Calculated properties

Crystal, Space group, Case, Method, Remark, Result
β-Ga2O3, C2/m, "In on Ga's site next to interstitial Ga, charge +1, on the Ga site with 6 O at 1.94 to 2.07 Å", r2SCAN meta-GGA, "such values missed their lab check, which had only other elements", "gallium 2p initial-state core-level shift (CLS) in binding energy with respect to the pristine crystal, for the one atom with the lower value among 2 inequivalent types 1.4 Å from the center of the defect 0.25 eV; Ga 2p BE(defective) − BE(pristine), initial state only, single atom, higher-valued of 2 kinds of site at 1.4 Å from the defect centre 0.34 eV; initial-state Ga 2p BE shift vs. pristine bulk (one atom, 3.4 Å from defect center) 0.49 eV; initial-state Ga 2p BE shift vs. pristine bulk (one atom, 3.7 Å from defect center) 0.49 eV; initial-state Ga 2p BE shift vs. pristine bulk (one atom, 4.0 Å from defect center) 0.52 eV; initial-state Ga 2p BE shift vs. pristine bulk (one atom, 4.9 Å from defect center) 0.52 eV"
cubic GaAs, -, "defect pair of silicon incorporated on the gallium sublattice and oxygen incorporated on the arsenic sublattice (SiGa–OAs), q = 0", r2SCAN meta-GGA, "such values missed their lab check, which had only other elements; one k-point can split like atoms by about 0.3 eV", "initial-state Ga 2p BE shift vs. pristine bulk (one atom, 2.4 Å from defect center) 0.45 eV; initial-state Ga 2p core-level shift (CLS) in binding energy vs. pristine bulk, mean over 2 atoms 2.9 Å from the defect centre 0.25 eV; initial-state Ga 2p core-level shift (CLS) in binding energy vs. pristine bulk, mean over 2 atoms 4.0 Å from the defect centre 0.00 eV; initial-state Ga 2p BE shift vs. pristine bulk (one atom, 4.2 Å from defect center) 0.09 eV; initial-state Ga 2p BE shift vs. pristine bulk (one atom, 5.3 Å from defect center) 0.25 eV; initial-state Ga 2p BE shift vs. pristine bulk (one atom, 5.9 Å from defect center) -0.22 eV"
α-GaN, -, "defect pair of a fluorine interstitial and arsenic incorporated on the nitrogen sublattice (F_i–As_N), q = -1", r2SCAN meta-GGA, "such values missed their lab check, which had only other elements", "initial-state Ga 2p BE shift vs. pristine bulk (one atom, 0.2 Å from defect center) -0.63 eV; initial-state Ga 2p BE shift vs. pristine bulk (one atom, 3.1 Å from defect center) -0.36 eV; initial-state Ga 2p core-level shift (CLS) in binding energy vs. pristine bulk, mean over 2 atoms 3.2 Å from the defect centre -0.56 eV; initial-state Ga 2p core-level shift (CLS) in binding energy vs. pristine bulk, mean over 3 atoms 3.5 Å from the defect centre -0.14 eV; initial-state Ga 2p BE shift vs. pristine bulk (one atom, 4.4 Å from defect center) -0.30 eV"
monoclinic indium gallium zinc oxide (InGaZnO4), P2/m, "defect pair of lithium incorporated on the zinc sublattice and a gallium-on-zinc antisite (LiZn–GaZn), 0 charge state, Ga and Zn arranged in ordered rows", r2SCAN meta-GGA, "such values missed their lab check, which had only other elements", "initial-state Ga 2p BE shift vs. pristine bulk (one atom, 1.6 Å from defect center) 0.18 eV; average initial-state Ga 2p core-level shift (CLS, binding-energy scale) from pristine bulk for 2 atoms in the shell 2.8 Å from the defect center, lower in value of the shell's 2 environments -0.04 eV; gallium 2p initial-state chemical shift in binding energy, referenced to the perfect lattice and averaged over the 2 atoms in the higher-valued of 2 distinct sets lying 2.8 Å from the centre of the defect 0.15 eV; initial-state Zn 2p core-level shift (CLS) in binding energy vs. pristine bulk, mean over 2 atoms 3.6 Å from the defect centre -0.05 eV"